Relaxed structures from a DFT study of an Al vacancy near the interface of pseudomorphic Al0.25Ga0.75N on GaN(0001)

They can include metastable forms and reference structures, such as a clean host or a free molecule. Learned potentials proposed many of the starting structures, and made any amorphous part.

A periodic cell (Al39Ga280N320, charge -3), relaxed in HSE06:
639
Lattice="12.7344 11.0283 0 -12.7344 11.0283 0 0 0 25.7721" pbc="T T T"
N -0.003 1.84 0.721
N -4.78 4.594 0.72
N -1.596 4.593 0.721
N 1.576 4.596 0.717
N 4.739 4.616 0.739
N -6.368 7.348 0.672
N -3.183 7.348 0.72
N -0.003 7.353 0.673
N 3.175 7.366 0.717
N 6.366 7.359 0.676
N -11.144 10.106 0.719
N -7.967 10.095 0.717
N -4.77 10.095 0.717
N -1.593 10.106 0.719
N 1.591 10.113 0.721
N 4.772 10.113 0.72
N 7.96 10.113 0.72
N 11.141 10.113 0.721
N -6.368 12.825 0.739
N -9.556 12.863 0.676
N -3.18 12.863 0.676
N 0.001 12.869 0.721
N 3.184 12.868 0.676
N 6.366 12.871 0.72
N 9.548 12.868 0.676
N -4.741 15.644 0.739
N -1.578 15.624 0.717
N 1.594 15.621 0.721
N 4.778 15.622 0.72
N -3.178 18.394 0.717
N 0.001 18.381 0.673
N 3.181 18.377 0.72
Ga -6.368 14.704 1.236
Ga -3.186 3.671 1.337
Ga -0.001 3.677 1.346
Ga 3.181 3.675 1.328
Ga -4.782 6.437 1.335
Ga -1.586 6.435 1.335
Ga 1.589 6.435 1.328
Ga 4.774 6.435 1.329
Ga -9.552 9.188 1.345
Ga -6.368 9.188 1.328
Ga -3.185 9.188 1.345
Ga -0.001 9.185 1.333
Ga 3.181 9.191 1.346
Ga 6.366 9.181 1.332
Ga 9.551 9.191 1.346
Ga -7.961 11.946 1.328
Ga -4.775 11.946 1.328
Ga 4.77 11.95 1.337
Ga 7.962 11.95 1.337
Ga -11.135 11.951 1.331
Ga -1.602 11.952 1.332
Ga 1.594 11.952 1.336
Ga 11.138 11.952 1.336
Ga -3.184 14.704 1.328
Ga -0.002 14.705 1.346
Ga 3.184 14.7 1.337
Ga -4.777 17.463 1.329
Ga -1.592 17.463 1.328
Ga 1.584 17.463 1.335
Ga 4.779 17.466 1.335
Ga -0.001 20.213 1.333
Ga 6.366 14.705 1.351
N -3.187 3.675 3.3
N -0.005 3.676 3.307
N 3.174 3.67 3.301
N -4.779 6.433 3.298
N -1.591 6.433 3.298
N 1.588 6.435 3.296
N 4.775 6.444 3.301
N -9.554 9.187 3.305
N -6.368 9.185 3.296
N -3.183 9.187 3.305
N 0 9.188 3.298
N 3.182 9.194 3.306
N 6.366 9.194 3.298
N 9.55 9.194 3.306
N -11.146 11.946 3.297
N -7.969 11.942 3.3
N -4.767 11.942 3.3
N -1.591 11.946 3.297
N 11.138 11.95 3.299
N 1.594 11.95 3.299
N 4.773 11.951 3.299
N 7.959 11.951 3.299
N -6.368 14.704 3.265
N -3.176 14.699 3.301
N 0.002 14.704 3.307
N 3.184 14.703 3.3
N 6.366 14.705 3.308
N -4.777 17.472 3.301
N -1.59 17.463 3.296
N 1.589 17.462 3.298
N 4.776 17.461 3.298
N -0.002 20.216 3.298
Ga 0 1.837 3.927
Ga -4.776 4.597 3.931
Ga -1.593 4.596 3.929
Ga 1.593 4.595 3.925
Ga 4.782 4.591 3.897
Ga -6.368 7.354 3.931
Ga -3.184 7.351 3.928
Ga 0.001 7.352 3.93
Ga 3.183 7.351 3.925
Ga 6.366 7.353 3.927
Ga -11.145 10.11 3.926
Ga -7.96 10.11 3.925
Ga -4.777 10.111 3.925
Ga -1.592 10.11 3.926
Ga 1.59 10.11 3.928
Ga 4.775 10.11 3.928
Ga 7.957 10.11 3.928
Ga 11.142 10.11 3.928
Ga -9.552 12.866 3.927
Ga -6.368 12.875 3.896
Ga -3.184 12.866 3.927
Ga -0.002 12.866 3.927
Ga 3.182 12.867 3.934
Ga 6.366 12.866 3.931
Ga 9.55 12.867 3.934
Ga -4.785 15.619 3.897
Ga -1.595 15.624 3.925
Ga 1.591 15.624 3.929
Ga 4.773 15.625 3.931
Ga -3.186 18.379 3.925
Ga -0.003 18.38 3.93
Ga 3.182 18.379 3.928
N -0.002 1.838 5.889
N -4.777 4.595 5.891
N -1.595 4.595 5.89
N 1.588 4.597 5.888
N 4.774 4.596 5.873
N -6.368 7.35 5.891
N -3.185 7.351 5.889
N -0.002 7.353 5.89
N 3.18 7.354 5.888
N 6.366 7.356 5.89
N -11.145 10.109 5.888
N -7.96 10.106 5.888
N -4.777 10.106 5.888
N -1.592 10.109 5.888
N 1.59 10.111 5.889
N 4.774 10.112 5.889
N 7.958 10.112 5.889
N 11.142 10.111 5.889
N -9.554 12.865 5.889
N -6.368 12.866 5.873
N -3.183 12.865 5.889
N 0 12.866 5.889
N 3.183 12.867 5.893
N 6.366 12.867 5.891
N 9.549 12.867 5.893
N -4.776 15.624 5.873
N -1.591 15.625 5.888
N 1.592 15.624 5.89
N 4.774 15.623 5.891
N -3.182 18.382 5.888
N 0 18.381 5.89
N 3.183 18.379 5.889
Ga -3.185 3.677 6.524
Ga 0 3.676 6.521
Ga 3.186 3.678 6.51
Ga -4.776 6.434 6.523
Ga -1.593 6.433 6.522
Ga 1.591 6.433 6.52
Ga 4.774 6.43 6.51
Ga -9.552 9.191 6.52
Ga -6.368 9.191 6.52
Ga -3.185 9.191 6.52
Ga -0.001 9.191 6.521
Ga 3.182 9.19 6.52
Ga 6.366 9.19 6.52
Ga 9.55 9.19 6.52
Ga -11.143 11.947 6.52
Ga -7.957 11.949 6.51
Ga -4.78 11.949 6.51
Ga -1.593 11.947 6.52
Ga 1.59 11.947 6.522
Ga 4.774 11.947 6.523
Ga 7.958 11.947 6.523
Ga 11.142 11.947 6.522
Ga -6.368 14.704 6.503
Ga -3.188 14.706 6.51
Ga -0.002 14.705 6.521
Ga 3.182 14.705 6.524
Ga 6.366 14.705 6.525
Ga -4.777 17.458 6.51
Ga -1.593 17.462 6.52
Ga 1.591 17.462 6.522
Ga 4.774 17.462 6.523
Ga -0.001 20.219 6.521
N -3.185 3.677 8.481
N -0.002 3.676 8.48
N 3.182 3.677 8.471
N -4.776 6.433 8.48
N -1.594 6.433 8.479
N 1.59 6.434 8.477
N 4.773 6.433 8.471
N -9.553 9.189 8.48
N -6.368 9.189 8.477
N -3.184 9.189 8.48
N -0.001 9.191 8.478
N 3.182 9.192 8.48
N 6.366 9.193 8.478
N 9.55 9.192 8.48
N -11.145 11.947 8.477
N -7.96 11.946 8.471
N -4.777 11.946 8.471
N -1.591 11.947 8.477
N 1.591 11.948 8.479
N 4.775 11.949 8.48
N 7.957 11.949 8.48
N 11.141 11.948 8.479
N -6.368 14.704 8.468
N -3.184 14.705 8.471
N 0 14.704 8.48
N 3.183 14.705 8.481
N 6.366 14.705 8.484
N -4.776 17.462 8.471
N -1.592 17.462 8.477
N 1.591 17.461 8.479
N 4.774 17.461 8.48
N -0.002 20.219 8.478
Ga -0.001 1.837 9.115
Ga -4.775 4.596 9.119
Ga -1.593 4.596 9.117
Ga 1.593 4.596 9.111
Ga 4.774 4.595 9.105
Ga -6.368 7.353 9.114
Ga -3.185 7.351 9.117
Ga -0.001 7.352 9.113
Ga 3.184 7.35 9.111
Ga 6.366 7.351 9.106
Ga -11.145 10.11 9.114
Ga -7.959 10.111 9.111
Ga -4.778 10.111 9.111
Ga -1.592 10.11 9.114
Ga 1.59 10.11 9.116
Ga 4.775 10.11 9.115
Ga 7.957 10.11 9.115
Ga 11.142 10.11 9.116
Ga -9.551 12.867 9.106
Ga -6.368 12.866 9.105
Ga -3.186 12.867 9.106
Ga -0.001 12.865 9.115
Ga 3.182 12.867 9.115
Ga 6.366 12.865 9.118
Ga 9.55 12.867 9.115
Ga -4.777 15.623 9.105
Ga -1.596 15.624 9.111
Ga 1.591 15.624 9.117
Ga 4.773 15.625 9.119
Ga -3.186 18.379 9.111
Ga -0.002 18.381 9.113
Ga 3.182 18.38 9.117
N -0.002 1.835 11.07
N -4.774 4.597 11.075
N -1.596 4.597 11.072
N 1.592 4.597 11.066
N 4.772 4.597 11.061
N -3.185 7.349 11.072
N -6.368 7.351 11.067
N -0.002 7.353 11.065
N 3.182 7.35 11.066
N 6.366 7.353 11.059
N -11.147 10.11 11.07
N -7.958 10.11 11.067
N -4.779 10.11 11.067
N -1.59 10.11 11.07
N 1.588 10.111 11.071
N 4.776 10.112 11.07
N 7.956 10.112 11.07
N 11.144 10.111 11.071
N -9.552 12.866 11.059
N -6.368 12.863 11.061
N -3.184 12.866 11.059
N 0 12.864 11.07
N 3.183 12.867 11.068
N 6.366 12.864 11.074
N 9.549 12.867 11.068
N -4.774 15.625 11.061
N -1.595 15.625 11.066
N 1.593 15.625 11.072
N 4.772 15.625 11.075
N -3.184 18.379 11.066
N -0.001 18.381 11.065
N 3.182 18.377 11.072
Ga -3.184 3.674 11.716
Ga 0 3.676 11.701
Ga 3.184 3.674 11.707
Ga -4.779 6.436 11.716
Ga -1.59 6.435 11.715
Ga 1.589 6.434 11.71
Ga 4.776 6.433 11.707
Ga -9.552 9.191 11.701
Ga -6.368 9.189 11.711
Ga -3.185 9.191 11.701
Ga -0.001 9.188 11.714
Ga 3.182 9.19 11.7
Ga 6.366 9.187 11.71
Ga 9.55 9.19 11.7
Ga -11.141 11.949 11.709
Ga -7.961 11.949 11.707
Ga -4.776 11.949 11.707
Ga -1.596 11.949 11.709
Ga 1.592 11.948 11.714
Ga 4.772 11.948 11.715
Ga 7.96 11.948 11.715
Ga 11.14 11.948 11.714
Ga -6.368 14.704 11.693
Ga -3.186 14.703 11.707
Ga -0.003 14.705 11.701
Ga 3.182 14.703 11.716
Ga 6.366 14.705 11.705
Ga -4.779 17.461 11.707
Ga -1.592 17.462 11.71
Ga 1.588 17.463 11.715
Ga 4.776 17.464 11.716
Ga -0.001 20.216 11.714
N -0.002 3.676 13.644
N -9.553 9.19 13.644
N -3.184 9.19 13.644
N 3.183 9.191 13.644
N 9.549 9.191 13.644
N -6.368 14.704 13.632
N -0.001 14.704 13.644
N 6.366 14.705 13.65
N -3.185 3.642 13.673
N 3.182 3.642 13.659
N -4.807 6.451 13.673
N -1.562 6.451 13.671
N 1.56 6.451 13.665
N 4.804 6.451 13.659
N -6.368 9.155 13.666
N -0.001 9.155 13.67
N 6.366 9.158 13.664
N -11.115 11.964 13.664
N -7.99 11.964 13.66
N -4.746 11.964 13.66
N -1.621 11.963 13.664
N 1.621 11.965 13.671
N 4.744 11.966 13.672
N 7.988 11.966 13.672
N 11.111 11.965 13.671
N -3.184 14.67 13.659
N 3.182 14.67 13.673
N -4.806 17.479 13.659
N -1.562 17.479 13.665
N 1.56 17.479 13.671
N 4.804 17.48 13.673
N -0.002 20.183 13.67
Ga 0.001 1.84 14.294
Ga -4.778 4.596 14.296
Ga -1.589 4.594 14.295
Ga 1.592 4.594 14.291
Ga 4.778 4.593 14.29
Al -6.368 7.356 14.281
Ga -3.184 7.356 14.296
Al 0.001 7.352 14.28
Ga 3.184 7.352 14.291
Al 6.366 7.351 14.271
Ga -11.142 10.109 14.294
Ga -7.961 10.111 14.292
Ga -4.776 10.111 14.292
Ga -1.595 10.109 14.294
Ga 1.593 10.107 14.295
Ga 4.773 10.106 14.294
Ga 7.959 10.106 14.294
Ga 11.139 10.107 14.295
Al -9.551 12.866 14.271
Ga -6.368 12.871 14.29
Al -3.185 12.867 14.271
Ga -0.003 12.869 14.294
Al 3.182 12.866 14.28
Ga 6.366 12.868 14.296
Al 9.55 12.866 14.28
Ga -4.781 15.621 14.29
Ga -1.594 15.622 14.292
Ga 1.586 15.623 14.295
Ga 4.775 15.624 14.296
Ga -3.186 18.38 14.291
Al -0.004 18.38 14.28
Ga 3.181 18.385 14.296
N -0.002 1.873 16.243
N -4.807 4.579 16.248
N -1.562 4.578 16.245
N 1.559 4.579 16.236
N 4.805 4.577 16.23
N -6.368 7.354 16.172
N -3.183 7.387 16.246
N 0.001 7.351 16.171
N 3.181 7.389 16.236
N 6.366 7.357 16.152
N -11.115 10.091 16.244
N -7.991 10.089 16.237
N -4.746 10.089 16.237
N -1.622 10.091 16.244
N 1.622 10.092 16.245
N 4.744 10.093 16.243
N 7.988 10.093 16.243
N 11.11 10.092 16.245
N -9.556 12.864 16.152
N -6.368 12.902 16.23
N -3.181 12.864 16.152
N -0.001 12.902 16.243
N 3.183 12.867 16.171
N 6.366 12.902 16.247
N 9.549 12.867 16.171
N -4.808 15.605 16.23
N -1.561 15.607 16.236
N 1.56 15.606 16.246
N 4.804 15.607 16.248
N -3.183 18.417 16.236
N -0.004 18.38 16.17
N 3.181 18.415 16.246
Ga -3.183 3.668 16.857
Al 0.005 3.677 16.853
Ga 3.187 3.664 16.856
Ga -4.784 6.442 16.858
Ga -1.582 6.438 16.858
Ga 1.59 6.434 16.862
Ga 4.786 6.435 16.856
Al -9.55 9.194 16.854
Ga -6.368 9.191 16.863
Al -3.187 9.194 16.854
Ga -0.001 9.181 16.859
Al 3.183 9.186 16.854
Ga 6.366 9.174 16.857
Al 9.548 9.186 16.854
Ga 4.766 11.949 16.857
Ga 7.966 11.949 16.857
Ga -11.131 11.954 16.858
Ga -7.968 11.956 16.856
Ga -4.769 11.956 16.856
Ga -1.606 11.954 16.857
Ga 1.596 11.952 16.858
Ga 11.136 11.952 16.858
Al -6.368 14.704 16.867
Ga -3.189 14.693 16.856
Al -0.007 14.706 16.853
Ga 3.18 14.697 16.857
Al 6.366 14.706 16.852
Ga -4.789 17.463 16.856
Ga -1.593 17.462 16.862
Ga 1.579 17.467 16.858
Ga 4.781 17.47 16.858
Ga -0.002 20.209 16.859
N -0.003 3.676 18.738
N -9.555 9.188 18.739
N -3.182 9.187 18.739
N 3.183 9.193 18.738
N 9.549 9.193 18.738
N -6.368 14.703 18.734
N 0 14.704 18.738
N 6.366 14.707 18.741
N -3.186 3.641 18.809
N 3.171 3.624 18.782
N 1.564 6.449 18.809
N -4.809 6.454 18.81
N -1.557 6.451 18.81
N 4.813 6.469 18.781
N -6.368 9.158 18.81
N 0.003 9.15 18.809
N 6.366 9.163 18.806
N -11.12 11.96 18.806
N -8.011 11.962 18.782
N -4.726 11.962 18.782
N -1.617 11.96 18.806
N 1.626 11.968 18.809
N 4.742 11.97 18.809
N 7.99 11.97 18.809
N 11.106 11.968 18.809
N -3.174 14.652 18.782
N 3.184 14.669 18.809
N -4.816 17.497 18.781
N -1.567 17.477 18.809
N 1.555 17.479 18.81
N 4.806 17.483 18.81
N -0.005 20.178 18.809
Ga 0.002 1.848 19.419
Ga -4.783 4.596 19.418
Ga -1.579 4.589 19.419
Ga 1.605 4.582 19.434
Al 0.009 7.347 19.419
Ga 3.201 7.348 19.434
Al 6.366 7.345 19.415
Al -6.368 7.364 19.419
Ga -3.181 7.365 19.42
Ga -11.137 10.104 19.42
Ga -7.967 10.127 19.435
Ga -4.77 10.127 19.435
Ga -1.6 10.104 19.42
Ga 1.602 10.103 19.419
Ga 4.767 10.102 19.419
Ga 7.965 10.102 19.419
Ga 11.13 10.103 19.419
Al -9.547 12.869 19.415
Al -3.19 12.869 19.415
Ga -0.004 12.876 19.419
Al 3.182 12.868 19.416
Ga 6.366 12.875 19.417
Al 9.55 12.868 19.416
Ga -1.607 15.61 19.434
Ga 1.577 15.618 19.419
Ga 4.78 15.624 19.418
Ga -3.204 18.376 19.434
Al -0.012 18.376 19.419
Ga 3.178 18.394 19.42
Ga 4.792 4.585 19.471
Ga -6.368 12.885 19.471
Ga -4.794 15.613 19.471
N 4.577 4.709 21.299
N -6.368 7.347 21.305
N -0.001 7.352 21.306
N 6.366 7.37 21.299
N -6.368 12.635 21.299
N -9.567 12.857 21.3
N -3.17 12.857 21.3
N 3.187 12.87 21.305
N 9.545 12.87 21.305
N -4.579 15.738 21.299
N -0.002 18.381 21.306
N -0.009 1.874 21.375
N -4.813 4.578 21.374
N -1.578 4.57 21.375
N 1.502 4.573 21.377
N -3.173 7.371 21.376
N 3.159 7.443 21.377
N -8.026 10.04 21.377
N -4.711 10.04 21.377
N -11.122 10.084 21.376
N -1.615 10.084 21.376
N 1.62 10.108 21.375
N 4.743 10.105 21.376
N 7.989 10.105 21.376
N 11.112 10.108 21.375
N 0.006 12.902 21.375
N 6.366 12.911 21.374
N -1.505 15.602 21.377
N 1.575 15.598 21.375
N 4.811 15.606 21.374
N 3.171 18.4 21.376
N -3.162 18.471 21.377
Ga -3.192 3.669 21.977
Al -0.014 3.674 21.98
Ga 3.205 3.68 21.966
Ga -4.784 6.444 21.974
Ga -1.575 6.43 21.976
Ga 1.604 6.428 21.963
Ga 4.782 6.412 21.966
Al -9.564 9.176 21.98
Ga -6.368 9.202 21.962
Al -3.173 9.176 21.98
Ga 0.006 9.179 21.975
Al 3.178 9.206 21.98
Ga 6.366 9.171 21.975
Al 9.554 9.206 21.98
Ga -11.127 11.955 21.974
Ga -7.946 11.963 21.966
Ga -4.791 11.963 21.966
Ga -1.61 11.955 21.974
Ga 1.596 11.958 21.978
Ga 4.769 11.954 21.977
Ga 7.963 11.954 21.977
Ga 11.136 11.958 21.978
Ga -3.208 14.708 21.966
Al 0.011 14.702 21.98
Ga 3.189 14.697 21.977
Al 6.366 14.708 21.978
Ga -4.784 17.44 21.966
Ga -1.606 17.456 21.963
Ga 1.572 17.458 21.976
Ga 4.781 17.472 21.974
Ga -0.008 20.208 21.975
N -3.19 3.638 23.938
N 3.164 3.632 23.939
N -0.013 3.674 23.878
N -1.556 6.449 23.937
N -4.81 6.452 23.936
N 1.556 6.454 23.933
N 4.803 6.472 23.939
N -6.368 9.147 23.932
N -9.561 9.179 23.877
N -3.175 9.179 23.877
N 0.003 9.15 23.937
N 3.18 9.204 23.878
N 6.366 9.159 23.938
N 9.552 9.204 23.878
N -11.116 11.963 23.938
N -8.008 11.951 23.938
N -4.729 11.951 23.938
N -1.621 11.963 23.938
N 1.628 11.971 23.939
N 4.742 11.973 23.937
N 7.991 11.973 23.937
N 11.104 11.971 23.939
N -3.166 14.66 23.939
N 0.011 14.702 23.878
N 3.188 14.666 23.938
N 6.366 14.706 23.874
N -4.806 17.5 23.939
N -1.559 17.482 23.933
N 1.554 17.477 23.937
N 4.808 17.48 23.936
N -0.005 20.178 23.937
N -6.368 14.704 24.155
Ga 0.002 1.844 24.532
Ga -4.782 4.596 24.534
Ga -1.588 4.591 24.535
Ga 1.594 4.589 24.522
Ga 4.8 4.58 24.491
Al 0.006 7.349 24.538
Al 6.366 7.342 24.535
Al -6.368 7.359 24.538
Ga -3.181 7.355 24.533
Ga 3.19 7.355 24.522
Ga -11.141 10.107 24.53
Ga -7.966 10.113 24.521
Ga -4.771 10.113 24.521
Ga -1.596 10.107 24.53
Ga 1.595 10.109 24.534
Ga 4.771 10.106 24.532
Ga 7.96 10.106 24.532
Ga 11.137 10.109 24.534
Al -9.543 12.871 24.534
Ga -6.368 12.895 24.49
Al -3.194 12.871 24.534
Ga -0.005 12.872 24.532
Al 3.183 12.868 24.544
Ga 6.366 12.873 24.534
Al 9.549 12.868 24.544
Ga -4.802 15.609 24.491
Ga -1.596 15.617 24.522
Ga 1.586 15.619 24.535
Ga 4.779 15.624 24.534
Ga -3.192 18.383 24.522
Al -0.008 18.378 24.538
Ga 3.178 18.384 24.533
